Simulation summary

single Mo adatom on Mg-substituted Ta(110) (Mg in 1/4 of the top layer) / r²SCAN+rVV10 (remark: the added element's arrangement is assumed) / distance to the nearest Ta atom (at the easiest hop's saddle): 2.37 Å / height above the clean surface's outermost atom (at the easiest hop's saddle): 1.51 Å / Bader charge (at the easiest hop's saddle): -0.48 e / magnitude of its Hirshfeld spin moment (at the easiest hop's saddle): 2.94 μB
a-SiO2 with 4.1 OH/nm², reaction O-H* + SiHMe(OEt)2 → O-SiHMe(OEt)* + EtOH (first ligand exchange), 1.45 nm² slab cell / HSE06-D3(BJ)//r²SCAN+rVV10 (remark: not checked against measurements; one patch of a glass that a learned potential made) / adsorption energy before reaction (negative if bound): -1.38 eV / reaction energy (from the separated reactants to the separated products): -0.81 eV / reaction energy (from the separated reactants to the separated products, at the best site found): -0.97 eV / reaction energy (from the separated reactants to the adsorbed products, before desorption): -1.35 eV / desorption energy of the gaseous product: 0.54 eV